Computed values

C on O's site next to Nb on Hf's site in monoclinic HfO2 (space group P21/c) (charge -2, spin 1/2, on the O site with 4 Hf at a mean 2.20 Å, about C1 symmetry, nucleus: O with 2 Hf at 2.03 to 2.09 Å and 1 Nb at 2.10 Å, 2.1 Å from the atom with the most spin) was studied in HSE06, where its smallest-magnitude principal value of the ¹⁷O hyperfine tensor equals -2.50 MHz, its principal component of A(¹⁷O) with the second-largest magnitude equals 6.51 MHz, its ¹⁷O HFC principal value A_ii (greatest in magnitude) equals 7.04 MHz and its core spin-polarisation contribution to A_iso(¹⁷O) equals 1.22 MHz.

Within r2SCAN, interstitial Pt in α-quartz GeO2 (space group P3121) is found to have a Pt–O nearest-neighbour bond length for charge +3 of 1.98 angstrom, a Pt–O nearest-neighbour bond length for charge +2 of 2.03 angstrom, a Pt–O nearest-neighbour bond length for charge +1 of 2.04 angstrom and a Pt–O nearest-neighbour bond length for charge 0 of 2.03 angstrom.

Within HSE06-D3(BJ) on r2SCAN+rVV10 geometries, one S atom on free-standing pristine graphene (remark: r2SCAN+rVV10 missed the one such barrier measured; bonds of the sheet break open; partly strain, at r2SCAN+rVV10's lattice constant) is found to have an E(TS) − E(sheet) − E(free atom) for passage through the sheet of 9.32 eV.

The etch step *RuCl3 + *Cl → RuCl4(g) (the Ru is an adatom, and takes Cl from the terrace) on Ru(10-10) with 6.5 Cl per nm² on its terrace (0.92 nm² cell) was studied in r2SCAN+rVV10 (remark: its electronic state is in doubt; r2SCAN+rVV10's magnetism here may be an artefact), where its change in zero-point energy from initial state to transition state equals -0.01 eV.

polar orthorhombic (Pca21) HfO2 with Ti on 12.5% of the cation sites (clamped to the polar phase's (111) plane at -2% biaxial strain, in its own lowest orientation, one quasi-random Hf28Ti4O64 cell) was studied in HSE06 on r2SCAN+rVV10 geometries (remark: not checked against measurements), where its energy relative to the polar o-phase (Pca2_1) film equals 0.0 meV per formula unit.

TS1 for cleavage of the Si–N bond of SiF3–NHSiF3 (silicon nitride cluster model) by aqueous H3PO4 (3 further explicit waters, etchant at 1 mol/L, associative path; at this point: Si-O forms and 2 H transfers) was studied in B3LYP-D4/C-PCM, where its length of the Si–N bond to the leaving group equals 1.691 angstrom, its imaginary frequency magnitude equals 490 cm^-1, its r(Si–O, forming) equals 2.572 angstrom and its angle θ between the incipient bond and the bond to the leaving group (LG) equals 76 degrees.

Si on Al's site next to interstitial O in alpha-Al2O3 (space group R-3c) (charge -1, C1 symmetry) was studied in PBEsol at r2SCAN's lattice, where its average Si–O bond length (3 bonds of the defect Si, 80-site supercell, single k-point) equals 1.728 angstrom and its average O–Al bond length (3 bonds of the defect O, 80-site supercell, single k-point) equals 1.903 angstrom.

Within transition-state theory with Eckart tunneling on CCSD(T)//ωB97X-D3(BJ), the gas-phase ligand exchange SiBr4 + SiH2Cl2 → SiHBr3 + SiHBrCl2 (remark: not checked against measurements; its basis overbinds saddles with such heavy atoms, so the barrier is probably too low) is found to have a common logarithm of the high-pressure limiting rate coefficient in cm³ molecule⁻¹ s⁻¹ at 100 °C of -41.1, a common logarithm of the high-pressure limiting rate coefficient in cm³ molecule⁻¹ s⁻¹ at 200 °C of -35.6, a common logarithm of the high-pressure limiting rate coefficient in cm³ molecule⁻¹ s⁻¹ at 300 °C of -31.9 and a common logarithm of the high-pressure limiting rate coefficient in cm³ molecule⁻¹ s⁻¹ at 400 °C of -29.4.

Within RPBE, a regular Si-O bond near the interface of HfO2/nitrided SiO2 on Si(001) (1.4 Å into the amorphous SiO2 from interface 2, the first interface of SiO2 with HfO2, total charge 0, reaction: among the atoms of Si-O + a free H atom, a step that breaks Hf-O and Hf-O and forms Hf-O, Hf-O, Hf-O and O-H) (remark: one path at one site in one model; a more direct path may be much lower; the path may cross electronic states; may include a change elsewhere in the stack; not checked against measurements) is found to have a transition-state energy referenced to the bare neutral site and an isolated H atom of 1.01 eV.

perovskite-phase SrZrO3 with Sn occupying 4 of the Zr sites in 8 formula units (one quasi-random atomic arrangement, vanishing stress tensor, symmetry P-1, pseudo-cubic axes a, b, c from shortest to longest) was studied in LDA (remark: the same calculation in r2SCAN+rVV10 missed its lab check), where its soft TO mode frequency for E ∥ a equals 144 cm^-1, its soft-mode wavenumber along b equals 277 cm^-1, its soft-mode wavenumber along c equals 235 cm^-1, its fractional soft-mode contribution to ε_ion along a equals 0.15, its soft-mode share of the b-axis lattice permittivity equals 0.10 and its soft-mode share of the c-axis lattice permittivity equals 0.10.

Re on Sn's site in rutile SnO2 (net spin 0 μB at charge +3 and 1 μB at charge +2) was studied in HSE06 (remark: such energies were too low in their lab check), where its vertical PL energy, conduction band electron captured by the defect at q = +3 equals 1.50 eV and its E_opt (vertical), hole photoionization to the valence band from charge +3 equals 1.36 eV.

Within r2SCAN, substitutional O on the N site neighboring substitutional Sn on the Ga site (ON–SnGa) in hexagonal GaN (charge 0, Cs symmetry, atom: the defect's O, with 3 Ga as neighbours) is found to have an Einstein wavenumber ν̃_E in the stiffest direction with the remaining atoms held fixed of 575 cm^-1, a single-atom vibrational frequency along the axis of intermediate stiffness with all other atoms frozen of 560 cm^-1 and a single-atom vibrational frequency in the softest direction with all other atoms frozen of 326 cm^-1.

a wurtzite Al0.67Sc0.33N(0001) thin-film capacitor with its top and bottom W(110) electrodes shorted together (8 cation planes thick, ordered alloy with zigzag chains of the rarer cation, bcc W strained to fit the film, abrupt single-domain model, with 1 N added for each outermost cation at its top interface) was studied in TASK on r2SCAN+rVV10 geometries (remark: not checked against measurements; an electrode reconstructed), where its difference in average electron barrier height of the two interfaces (polarization up minus down) equals -0.47 eV.

The reaction La-O + H2 → La-H + H-O of one molecule with one La-O bond in vitreous La2Si2O7 (attack at La in 8-fold O coordination, breaking a typical 2.64 Å bond to O, which has 1 Si and 3 La nearest neighbors and bond angles of 94°, 98° and 113° with that bond) was studied in r2SCAN+rVV10 (remark: barely checked against measurements; a learned potential made the glass; other bonds change too; probably about 0.2 eV too low, to judge by coupled cluster on molecules; the search is unsure in glasses with a metal; the attacked bond doesn't fully break), where its transition-state energy relative to the gas-phase molecule and pristine glass equals 2.06 eV and its activation barrier ΔE‡ referenced to the molecule's most stable precursor state at the bond equals 2.02 eV.

a missing O atom near the interface of noncrystalline SiO2 with the β-Ga2O3(-201) surface (5.1 Å into the amorphous SiO2 from interface 1, total charge 0, reaction: Si-Si + H2O → Si-OH + H-Si) was studied in RPBE + transition-state theory with a kT/h prefactor (remark: one path at one site in one model; an end point may not be fully relaxed; the path dips below its end; not checked against measurements), where its log10(k_reverse [s⁻¹]) at 125 °C, incl. ZPE equals -12.7 and its log10(k_reverse [s⁻¹]) at 400 °C, incl. ZPE equals -2.0.

Within r2SCAN ΔSCF, the metal atom (of those within 4 Å) whose 1s level changes most at interstitial H (charge +1) in amorphous In-Ga-Zn-O (In:Ga:Zn = 2:1:2) (remark: not checked against measurements; a learned potential made the glass; some sites aren't minima in HSE06; some sites include a lasting rearrangement of the glass) is found to have a 1σ width of the Zn 2p core-level shift (CLS) distribution for the 14 sites where that species is Zn of 0.36 eV.

Within PBE0-D3(BJ)/SMD//B3LYP-D4, the aqueous cleavage of the In-P bond of In(OH)2(H2O)-PH2 (a cluster model of InP) by water (no further explicit waters, etchant at 1 mol/L, hydrolysis) (remark: this method missed its lab check; the change with temperature is unreliable; the metal has fewer neighbors than in many solids, so may react far more easily than its film; the metal may hold too few waters; ωB97M-V's barriers on metals are below measured ones) is found to have a log10(k_Eyring/s⁻¹) per bond at 80 °C in pure water of -1.6 and a log10(k_Eyring/s⁻¹) per bond at 160 °C in pure water of 0.1.

Within PBE0-D3(BJ) on r2SCAN+rVV10 geometries, the reaction P=O + H2 → P(H)-OH of one molecule with one P=O bond in phosphosilicate glass (PSG) with P:Si = 1:8 (Si32P4O74 model) (one low-product-energy P=O bond of 1.45 Å, attacked P with 4 O neighbours, its double-bonded O with 1 P neighbours) (remark: not checked against measurements; the glass is a bond-switching model) is found to have a ΔE(free molecule + empty glass → pre-reaction complex) of -0.11 eV.

the surface-bound F atom on a slab of Ti5Si3(0001) with Si and Ti in the top layer (most favorable site, 2.1 F atoms nm⁻²) was studied in BEEF-vdW on rescaled rev-vdW-DF2 geometries (remark: the same calculation in rev-vdW-DF2 missed its lab check on pure metals; not fully relaxed), where its adsorption energy of F referenced to gaseous HF minus ½ H2, negative if exothermic equals -2.55 eV.

An O atom (bonded to 4 In at 2.12 to 2.22 Å) in amorphous-phase In2O3 (melt-quench model no. 6, without defects) was studied in HSE06 on r2SCAN geometries (remark: such values missed their lab check; a learned potential made the glass; the sign means little, as η is near 1), where its nuclear quadrupole coupling constant C_Q of ¹⁷O equals 1.12 MHz.

Within PBEsol, the band of the O-H stretch of weakly hydrogen-bonded OH bonded to Si (2 modes per cell) at the reacting site before the step O-HfCl3* + H2O2 → O-HfCl2(OOH)* + HCl (earlier: HfCl4 binds at O-H and loses Cl as HCl) on SiO2(101) (α-cristobalite, 4.9 single silanols/nm²) (simulation cell of 1.6 nm²) (remark: such values missed their lab check in r2SCAN+rVV10) is found to have an intensity-weighted average harmonic wavenumber of 3598 cm^-1.

An O atom (bonded to 2 In and 1 Zn; to 3 In and 1 Zn without the defect; 2.09 Å from the defect) at an O vacancy (charge +2; the missing O was bonded to 3 In and 1 Zn; nearest metals Zn at 2.1 Å, In at 2.2 Å, In at 2.4 Å, In at 2.6 Å and In at 3.5 Å) in amorphous In-Ga-Zn-O (In:Ga:Zn = 2:1:3) was studied in HSE06 on r2SCAN geometries (remark: such values missed their lab check; a learned potential made the glass; includes a lasting rearrangement of the glass), where its nuclear quadrupole coupling constant C_Q of ¹⁷O equals 6.21 MHz.

Re diffusing by the vacancy mechanism in ScAl3 (space group #221) (substituting for Al, as a complex with a vacant Al site) was studied in PBEsol on r2SCAN geometries (remark: not checked against measurements; activation energies built on it missed their lab check), where its 3D migration barrier equals 2.45 eV and its energy of the highest solute–vacancy exchange transition state above the lowest-energy solute–vacancy pair equals 2.45 eV.

Within r2SCAN, substitutional Mo on the Al site (MoAl) in wurtzite AlN (space group #186) (total spin moment of 3 μB in the 0 charge state and 4 μB in the -1 charge state, with a metastable structure in the 0 charge state) (remark: such energies were too low in their lab check) is found to have a vertical PL energy, conduction band electron captured by the defect at q = 0 of 0.43 eV, a vertical photoionization energy for electron emission from charge state -1 of 1.85 eV, a vertical photoluminescence energy for hole capture at charge -1 of 3.06 eV and an E_opt (vertical), hole photoionization to the valence band from charge 0 of 4.48 eV.